{"formula": "HfF₄(100)", "case": "reaction Hf(py)* + 4 F* → Hf vacancy + HfF4(py)(g) (py = pyridine) at a top Hf atom (originally bonded to 6 F), 1.52 nm^2 surface supercell", "xc": "r²SCAN+rVV10", "remark": "not checked against measurements", "desorption energy of the etch product [eV]": 4.37}
{"formula": "HOCl + Ge(OH)₂(GeH₃)₂ → HCl + Ge(OH)₂(GeH₃)(OGeH₃) (in water)", "case": "in pure water, 1 M undissociated molecules, continuum solvation only", "xc": "PBE0-D3(BJ)/SMD//B3LYP-D4", "remark": "checked against only a few measurements", "Gibbs energy of reaction at 25 °C [kJ/mol]": -278.7}
{"formula": "an intermediate of the gas-phase ligand exchange WH2Cp2 + AlCl3 → WH2CpCl + AlCpCl2", "case": "singlet, with both the old and the new bonds", "xc": "PW6B95-D3(BJ)//ωB97X-D3(BJ)", "remark": "not checked against measurements", "enthalpy at 298 K relative to the separated reactants [kJ/mol]": 19.7}
{"formula": "a-In–Ga–Zn–O with cation ratio In:Ga:Zn = 4:2:3", "case": "O atom (bonded to 1 Ga and 2 Zn; 2.44 Å from the defect) at interstitial H (charge -1; as a hydroxyl; nearest metals Zn at 2.4 Å, Zn at 2.4 Å, Ga at 2.5 Å, Zn at 2.6 Å and Ga at 2.8 Å)", "xc": "r²SCAN", "remark": "not checked against measurements; a learned potential made the glass; it may ionize in a larger cell; metals trap two of the electrons, and in HSE06 such forms are almost never as stable as charge +1; without the cell's charged background, about 0.2 eV higher per unit of positive charge; with the core hole its sign may differ", "initial-state O 1s binding-energy shift (relative to its element's mean in the defect-free film) [eV]": -0.84, "initial-state O 1s binding-energy shift (relative to the same atom without the defect) [eV]": -0.33}
{"formula": "isolated slab with 6 metal-atom layers built from bulk P21/c Hf₀.₅Zr₀.₅O₂ in the (100) orientation", "case": "cations ordered in alternating Hf and Zr planes, 2 H₂O per surface, in-plane cell area 27 Å²", "xc": "r²SCAN+rVV10", "remark": "not checked against measurements", "mean bond length of O bound to 2 cations (at the surface) [Å]": 2.02, "mean Bader charge of O bound to 2 cations (at the surface) [e]": -1.26, "mean bond length of O bound to 4 cations (at the surface) [Å]": 2.20, "mean Bader charge of O bound to 4 cations (at the surface) [e]": -1.36, "mean bond length of OH bound to 1 cation (at the surface) [Å]": 2.09, "mean Bader charge of OH bound to 1 cation (at the surface) [e]": -0.67}
{"formula": "pristine molybdenum (110) substrate", "case": "surface Mo atom (bonded to 10 Mo, and to 2 Cl of the adsorbate; 0.1 Å above the adsorbate-free surface's top heavy atom) beside the adsorbed product of the step SiH2Cl* → SiH2* + Cl* (earlier: SiH2Cl2 dissociates at its bond to Cl), adsorbate coverage of 0.89 per nm²", "xc": "r²SCAN on r²SCAN+rVV10 geometries", "remark": "the product may have lower forms", "Bader charge of Mo (ground state) [e]": 0.24, "Bader charge of Mo (with the core hole, counting its charge) [e]": -0.17}
{"formula": "O-vacancy defect in a-In-Ga-Zn-O of metal composition In:Ga:Zn = 2:1:1 (atomic)", "case": "simulation cell of 171 atoms, sample ID 5", "xc": "r²SCAN + transition-state theory", "remark": "a learned potential made the glass; not checked against measurements", "log10 of the defect's diffusivity in cm²/s (charge +2, at 100 °C)": -21.5, "log10 of the defect's diffusivity in cm²/s (charge +2, at 200 °C)": -17.4, "log10 of the defect's diffusivity in cm²/s (charge +2, at 300 °C)": -14.7, "log10 of the defect's diffusivity in cm²/s (charge +2, at 400 °C)": -12.8}
{"formula": "gaseous AlCp", "case": "name: (cyclopentadienyl)aluminium", "xc": "ωB97M-V without VV10//ωB97X-D3(BJ)", "dipole moment [D]": 0.86}
{"formula": "α-cristobalite SiO₂(101) surface with 4.9 single silanol groups per nm²", "case": "O atom (in C8H13HfO; bonded to C and Hf; accepting an H bond from O) of the adsorbed product of the step O-H* + Hf(MeCp)2Me(OMe) → O-Hf(MeCp)Me(OMe)* + MeCpH, adsorbate coverage of 0.61 per nm²", "xc": "HSE06 ΔSCF on r²SCAN+rVV10 geometries", "remark": "its lab check passed, but had no case like this; the product may have lower forms", "core-level O 1s binding energy (from the vacuum level of the adsorbate-free surface, calibrated to one measured line) [eV]": 537.18, "core-level O 1s binding-energy shift (relative to the substrate's own line) [eV]": -0.78}
{"formula": "a-In–Ga–Zn–O with cation ratio In:Ga:Zn = 3:2:1", "case": "O atom (neighbours Ga at 1.84 Å (which has 4 O), Ga at 2.10 Å (5 O), In at 2.26 Å (5 O), In at 2.43 Å (6 O); 3.83 Å from the defect) at an O vacancy holding one H (charge +1; as H on metal; the missing O was bonded to 2 In and 1 Zn; nearest metals In at 1.9 Å, Zn at 2.3 Å, In at 2.6 Å, Ga at 2.9 Å and Ga at 3.3 Å)", "xc": "HSE06 on r²SCAN geometries", "remark": "such values missed their lab check; a learned potential made the glass; includes a lasting rearrangement of the glass", "quadrupole coupling C_Q of ¹⁷O [MHz]": 1.66, "field-gradient asymmetry η": 0.61}
{"formula": "H-transfer step from adsorbed CH₃CC to the Ru(10-11) surface, CH₃CC* → CH₂CC* + H*", "xc": "harmonic transition-state theory on rev-vdW-DF2", "remark": "this method missed its lab check on barriers", "log10 of the forward rate constant in s⁻¹ (200 °C)": 6.6, "log10 of the forward rate constant in s⁻¹ (300 °C)": 7.6, "log10 of the forward rate constant in s⁻¹ (400 °C)": 8.4, "log10 of the backward rate constant in s⁻¹ (300 °C, per site at unit coverages)": 6.8}
{"formula": "germanium (Ge)", "case": "Va_{Ge}-Hᵢ complex, spin-polarized, total moment 0 μB at charge state -1 and 1 μB at charge state -2", "xc": "DD-r²SCAN + one-dimensional multiphonon theory with HSE06 coupling", "remark": "the spin is unsure; depends on the cell's size; other routes probably dominate; such values missed their lab check badly, and real capture can be far faster", "direct multiphonon capture cross-section at 300 K (electron capture at charge -1) [cm²]": 9.3e-21}
{"formula": "lanthanum-doped wurtzite GaN (41.7% of cation sites)", "case": "0 GPa, Ga₂₈La₂₀N₄₈ quasirandom supercell, single configuration", "xc": "LDA", "remark": "not checked against measurements", "longitudinal sound speed along c at open circuit [km/s]": 5.35}
{"formula": "gaseous TaCl5⁺", "case": "doublet, cation of: tantalum pentachloride", "xc": "ωB97X-D3(BJ)", "shortest Ta-Cl distance (center to ligand) [Å]": 2.204, "longest Ta-Cl distance (center to ligand) [Å]": 2.429, "smallest Cl-Ta-Cl angle [degrees]": 63, "largest Cl-Ta-Cl angle [degrees]": 151}
{"formula": "pristine rhodium (111) substrate", "case": "C atom (in CH3; bonded to 3 H, and to 3 Rh of the surface) of the adsorbed product of the step InMe3 → InMe2* + Me*, adsorbate coverage of 1.01 per nm²", "xc": "r²SCAN ΔSCF on r²SCAN+rVV10 geometries", "remark": "not checked against measurements; the product may have lower forms", "core-level C 1s binding-energy shift (relative to C bonded to 3 H and In in gaseous InMe3, after adding the adsorbate-free surface's work function) [eV]": -0.24, "initial-state part of the C 1s shift (relative to C bonded to 3 H and In in gaseous InMe3, after adding the adsorbate-free surface's work function) [eV]": 2.69, "final-state (screening) part of the C 1s shift (relative to C bonded to 3 H and In in gaseous InMe3, after adding the adsorbate-free surface's work function) [eV]": -2.93}
{"formula": "NH2 adsorbed on Al/Sc-terminated Al3Sc(111)", "xc": "rev-vdW-DF2", "remark": "this method missed its lab check", "formation energy (against NH3(g) and H2(g)) [eV]": -1.03}
{"formula": "dissociation of adsorbed CHC into adsorbed C2 and adsorbed H on the Si-terminated (021) surface of C49-TiSi₂ (indexed with a < c < b)", "xc": "r²SCAN+rVV10//rev-vdW-DF2", "remark": "not checked against measurements", "reaction energy (each species adsorbed separately) [eV]": 0.26}
{"formula": "gallium arsenide (GaAs)", "case": "As_{Ga}-Hᵢ complex, lowest formation energy configuration for each q", "xc": "r²SCAN", "relaxation volume (charge +1, Fermi level at the valence band top) [Å³]": 12.8, "relaxation volume (charge +1, Fermi level at the conduction band bottom) [Å³]": 30.5, "slope of the formation energy with tensile biaxial strain in the (001) plane (charge +1, Fermi level at the valence band top) [meV/%]": -66, "slope of the formation energy with tensile strain under uniaxial stress along [110] (charge +1, Fermi level at the valence band top, minimum over orientations) [meV/%]": -58, "slope of the formation energy with tensile strain under uniaxial stress along [110] (charge +1, Fermi level at the valence band top, maximum over orientations) [meV/%]": -7}
{"formula": "Σ9 [1-10] (771)//(-5-57) asymmetrical tilt boundary in FCC Ir", "xc": "RPBE", "remark": "not checked against measurements; may depend on the cell's size", "work of separation [J/m²]": 3.60}
{"formula": "gas-phase dissociative ionization e⁻ + Sn(iPr) → Sn + iPr⁺ + 2 e⁻", "xc": "B2GP-PLYP-D3(BJ)//ωB97X-D3(BJ)", "remark": "not checked against measurements; an atom's spin-orbit lowering may be too small", "thermochemical threshold energy at 0 K [eV]": 9.22}
{"formula": "wurtzite GaN", "sg": "P63mc", "case": "interstitial Ni, in the lowest form on its migration path", "xc": "PBEsol", "remark": "not checked against measurements", "lowest principal value of the elastic dipole (positive if it expands the crystal) (charge 0) [eV]": 12.9, "middle principal value of the elastic dipole (positive if it expands the crystal) (charge 0) [eV]": 14.2, "highest principal value of the elastic dipole (positive if it expands the crystal) (charge 0) [eV]": 17.1}
{"formula": "CH₂ on a ScSi(010) surface terminated by both Sc and Si atoms (indexed with c < a < b)", "xc": "rev-vdW-DF2", "remark": "this method missed its lab check; the program warned about an electronic state", "formation energy (against CH4(g) and H2(g)) [eV]": 1.13}
{"formula": "near-interfacial V_O in an amorphous HfO₂/InGaZn₄O₇ bilayer, both layers amorphous", "case": "z = 1.0 Å into a-HfO₂ (z = 0 at interface 1), bonding neighbors: 2 Hf, 1 Zn", "xc": "HISS", "remark": "one site in one model; a metastable level in HSE06; a charge may be bound only by the small cell; the same calculation in HSE06 missed its lab check", "transition level above valence band of amorphous InGaZn4O7 (+1/0) [eV]": 3.25}
{"formula": "gas-phase ion-pair formation e⁻ + Mo(CO)3(PMe3) → Mo(CO)3⁻ + PMe3⁺ + e⁻", "xc": "B2GP-PLYP-D3(BJ)//ωB97X-D3(BJ)", "remark": "not checked against measurements", "thermochemical threshold energy at 0 K [eV]": 8.35}
{"formula": "thermal ALD, film: CoAl, starting surface: CoAl(110), mixed Al/Co termination, pulse sequence: CoCl₂, AlH(CH₃)₂", "case": "doses: 10 Pa for 2 s then 100 Pa for 10 s, with 5 s purges", "xc": "a mean-field microkinetic model on RPBE//rev-vdW-DF2 (worse than guessing on published processes)", "remark": "this model missed its lab check; growth from the precursor alone may be false; no growth of CoAl, with solid C favoured; that may be false, as this functional puts deposition too far uphill; not yet steady", "net Al growth per cycle (300 °C) [atoms/nm²]": 0.0087, "net Co growth per cycle (300 °C) [atoms/nm²]": 0.00}
{"formula": "Y₃Rh₂Si₃", "sg": "Cmcm, No. 63", "case": "structure optimized with r2SCAN, axes chosen so that c > b > a", "xc": "HSE06 + Boltzmann transport with a constant mean free path", "remark": "the same calculation in r2SCAN missed its lab check; the mean Hall coefficient's sign depends on the scattering that is assumed", "ordinary weak-field Hall coefficient at 295 K (negative if electron-like) (field along a) [×10⁻¹⁰ m³/C]": -10.9, "ordinary weak-field Hall coefficient at 295 K (negative if electron-like) (field along b) [×10⁻¹⁰ m³/C]": -0.606, "ordinary weak-field Hall coefficient at 295 K (negative if electron-like) (field along c) [×10⁻¹⁰ m³/C]": -0.197, "ordinary weak-field Hall coefficient at 295 K (negative if electron-like) (averaged over directions) [×10⁻¹⁰ m³/C]": -3.90}
{"formula": "gas-phase dissociative ionization e⁻ + AlCl2(OtBu) → AlCl2 + OtBu⁺ (rearranged) + 2 e⁻", "xc": "B2GP-PLYP-D3(BJ)//ωB97X-D3(BJ)", "remark": "not checked against measurements", "thermochemical threshold energy at 0 K [eV]": 10.81}
{"formula": "thermal ALD of Al₃Ta on Al-terminated Al₃Ta(110) using Ta(CH₃O)₅, Al(CH₃)₂Cl and H₂ in sequence", "case": "doses: 10 Pa for 2 s then 100 Pa for 10 s then 100 Pa for 10 s, with 5 s purges", "xc": "a mean-field microkinetic model on rev-vdW-DF2 (worse than guessing on published processes)", "remark": "this model missed its lab check; the model has no sink for the precursor's carbon, so any that stays limits growth; saturation is unsure, as dense layers rebuild the surface; no growth of Al3Ta, with solid TaC favoured; that may be false, as this functional puts deposition too far uphill; not yet steady", "net Al growth per cycle (100 °C) [atoms/nm²]": -0.025, "net Ta growth per cycle (100 °C) [atoms/nm²]": 0.015}
{"formula": "gas-phase dissociation SbH2(SiMe3) → SbH(SiMe3) + H", "xc": "ωB97M-V//ωB97X-D3(BJ)", "remark": "not checked against measurements", "bond dissociation energy at 0 K [eV]": 2.77}
{"formula": "baddeleyite-type hafnia", "case": "Ti_{Hf}-Va_{O} complex, charge 0, spin 1, on the O site with 3 Hf at a mean 2.08 Å, about C1 symmetry, nucleus: Hf with 7 O at 2.06 to 2.26 Å, 3.33 Å from the atom with the most spin", "xc": "HSE06", "remark": "hardly checked against measurements for such a metal; the isotropic part lacks core polarization", "principal ¹⁷⁷Hf hyperfine value (smallest in size) [MHz]": 6.80, "principal ¹⁷⁷Hf hyperfine value (middle in size) [MHz]": 7.20, "principal ¹⁷⁷Hf hyperfine value (largest in size) [MHz]": 7.58}
{"formula": "CH₃ adsorbed on the bare (111) facet of Cu", "case": "associative (non-dissociative) adsorption at 1.14 nm⁻²", "xc": "r²SCAN+rVV10", "net Bader charge on the adsorbate [e]": -0.34, "work function change on adsorption [eV]": -0.39, "magnitude of the adsorbate's Hirshfeld spin moment [μB]": 0.00}
{"formula": "wurtzite-type ZnO with magnesium on 25% of the cation sites, segregated to every second (0001) plane", "case": "fully relaxed Zn₃₆Mg₁₂O₄₈ supercell, single-domain", "xc": "r²SCAN+rVV10", "remark": "not checked against measurements", "piezoelectric constant e33 [C/m²]": 1.41, "piezoelectric constant e31 [C/m²]": -0.65, "piezoelectric constant e15 [C/m²]": -0.50, "piezoelectric constant e31,f of a clamped film [C/m²]": -1.42}